Task: estimate the SCAN result for LaTaAs in P4/nmm.
Answer: ΔE_f -0.80 eV/atom

Q: What does PET-MAD-S 1.6 (machine-learned potential) give for Br1 Ca1 N1 Sr1 in P6_3mc?
A: The lowest q = 0 optical phonon frequency ν_opt (minus sign if imaginary) is 53.52 cm-1.

Task: estimate the PBEsol result for WMoIrCo in Pmmm (+2.4% biaxial strain in the (001) plane) (remark: without LO-TO splitting).
Answer: highest Γ-point phonon frequency 207 cm-1

Q: What does optB88-vdW give for Ba1 Se4 Sr1 Ti1 in P2_1/m?
A: The hole conductivity effective mass (directional harmonic mean) is 0.762 m_e.

Q: What does PBEsol give for Ba2 S2 Se1 in C2/m?
A: The average high-frequency dielectric constant is 6.348 and the orientationally averaged refractive index in the long-wavelength limit is 2.520.

Q: What does HISS give for As1 Ba1 Pt2 in I-42d (-3% uniaxial strain along [110])?
A: The calculated band gap is 0.00 eV.

Q: What does r2SCAN give for Sc2 Se2 Te1 in Immm (remark: without LO-TO splitting)?
A: The highest Γ-point phonon frequency is 256 cm-1.

Task: estimate the HSE06 result for Ga3 Hg1 Ti4 in I4/mmm.
Answer: mean atomic volume 16.2 Å^3/atom

Task: estimate the WC result for ordered In0.25Ga0.75P0.5As0.5 in R3m (+3.38% shear strain between [0001] and [1-100]).
Answer: strain energy 2.916 meV atom⁻¹ and σ_shear 1.200 GPa

Task: estimate the PBEsol result for AgCuIn2S4 in I-4.
Answer: lowest q = 0 optical phonon frequency ν_opt (minus sign if imaginary) 49.39 cm-1, mean phonon thermal conductivity κ_ph at a temperature of 300 K 3.804 W/m·K, κ_ph ∥ c at 300 K 3.635 W/m·K and average κ_L at 300 K (isotopically pure) 3.817 W/m·K

Task: estimate the HSE06 result for InAl4P5 in Imm2.
Answer: calculated lowest direct bandgap 2.103 eV

Q: What does r²SCAN+D3(BJ) give for Hf2ZrSe3Te3 in P31m?
A: The density of states within about 0.4 eV of the Fermi energy is 0.167 states/eV per atom, the maximum phonon frequency at Γ (simulation cell) is 219.2 cm-1 and the formation energy referenced to the P3m1 phases of ZrSeTe and HfSeTe is -0.044 meV atom⁻¹.

Q: What does PBEsol give for Ag1 Cu2 Pd6 Zn3 in P-1?
A: The incompressibility is 167 GPa.

Task: estimate the r²SCAN+D3(BJ) result for InGa3Te3S in P3m1.
Answer: ΔE_f -0.49 eV/atom

Task: estimate the PET-OMat-S (machine-learned potential) result for Co2 Ni3 Ti3 in P-62m.
Answer: ΔE_f -0.32 eV/atom

Task: estimate the HSE06 result for Ge1 Hg2 Te4 in I-4.
Answer: ΔE_f -0.19 eV/atom